* Cs3HSe2O8 phase III, (001) surface: DFT-r2SCAN specific surface energy 0.13 J/m2
* Fe3Pd13 in Amm2, (111) surface: DFT-r2SCAN specific surface energy 1.55 J/m2
* CdGeP2 chalcopyrite, (102) surface: DFT-r2SCAN specific surface energy 0.74 J/m2
* V3Ru4Si in R-3m, (0001) surface: DFT-r2SCAN specific surface energy 2.53 J/m2
* Li2Sr2Nb3O10 in I4/mmm, (001) surface: DFT-r2SCAN specific surface energy 0.83 J/m2
* Ag3Zr2F14 in C2/m, (001) surface: DFT-r2SCAN specific surface energy 0.42 J/m2
* Li5Hf3Se8 in P4_332, (100) surface: r2SCAN+rVV10 specific surface energy 0.57 J/m2
* HfPtGa in P-62c, (11-20) surface: DFT-r2SCAN specific surface energy 2.03 J/m2
* epsilon-W2C, (10-10) surface: DFT-r2SCAN specific surface energy 3.16 J/m2
* HfVW in Imma, (010) surface: DFT-r2SCAN specific surface energy 2.76 J/m2
* Al2SiTe in I-42d, (110) surface: DFT-r2SCAN specific surface energy 0.73 J/m2
* BaCu4S3 in Pnma, (001) surface: DFT-r2SCAN specific surface energy 0.52 J/m2
* LiCaGe2 in Pnma, (101) surface: DFT-r2SCAN specific surface energy 0.73 J/m2
* ZrFe3Ge2 in P6_3/mmc, (10-13) surface: DFT-r2SCAN specific surface energy 1.74 J/m2
* TiCo6Ge6 in P6/mmm, (0001) surface: DFT-r2SCAN specific surface energy 1.69 J/m2
* L21 Ni2TaAl, (331) surface, no spin: DFT-r2SCAN specific surface energy 2.34 J/m2
* chalcopyrite ZnSnAs2 in I-42d, (102) surface: r2SCAN+rVV10 specific surface energy 0.83 J/m2
* Ba5Y8Mn4O21 in I4/m, (121) surface: DFT-r2SCAN specific surface energy 1.10 J/m2
* ikunolite (Bi4S3) in R-3m, (0001) surface: r2SCAN+rVV10 specific surface energy 0.19 J/m2
* Zr4TaAl3 in I4/mcm, (310) surface: DFT-r2SCAN specific surface energy 1.98 J/m2
* MgZn2-type ZrFe2, (0001) surface: DFT-r2SCAN specific surface energy 2.40 J/m2
* cementite (Fe3C) in Pnma, (001) surface: DFT-r2SCAN specific surface energy 2.18 J/m2
* cubic SrSnO3 in Pm-3m, (100) surface: DFT-r2SCAN specific surface energy 1.26 J/m2
* A15 Ti3Hg in Pm-3n, (321) surface: DFT-r2SCAN specific surface energy 2.00 J/m2
* ZrTi2Ni in Cmcm, (001) surface, no spin: DFT-r2SCAN specific surface energy 2.24 J/m2
* MoGa2 in Cmcm, (010) surface: r2SCAN+rVV10 specific surface energy 1.67 J/m2
* Ta5B6 in Cmmm, (010) surface: DFT-r2SCAN specific surface energy 3.94 J/m2
* Mg3Al2Se6 in R3, (11-20) surface: DFT-r2SCAN specific surface energy 0.45 J/m2
* NaAcS2 in I4_1/amd, (100) surface: r2SCAN+rVV10 specific surface energy 0.54 J/m2
* Li2HgSnSe4 in I-42m, (001) surface: DFT-r2SCAN specific surface energy 0.37 J/m2
* Mg6VO8 in Fm-3m, (311) surface: DFT-r2SCAN (remark: may be polar) specific surface energy 1.78 J/m2
* La2Pd2O5 in P4_2/m, (100) surface: r2SCAN+rVV10 specific surface energy 1.40 J/m2